{"compound": "Hf2ZrSe4Te2", "space_group": "Cm", "method": "HSE06+D3", "mean interlayer distance [Å]": 6.535}
{"compound": "K₂B₄BiPO₁₂", "space_group": "#2", "method": "DFT-HSE06", "mean interatomic distance between phosphorus and its 6 nearest neighbouring atoms [Å]": 1.708}
{"compound": "gallium aluminum arsenide (GaAl₆As₇)", "space_group": "#146", "system": "Si replacing As (Si_{As}) (site 1 of 3), 1 in 28", "method": "SevenNet-0 (machine-learned potential)", "substitutional energy [eV]": 1.2}
{"compound": "Pt-Pd-Cu compound Pt₄PdCu₇", "space_group": "#164", "method": "DFT-PBEsol", "bulk elastic modulus [GPa]": 212}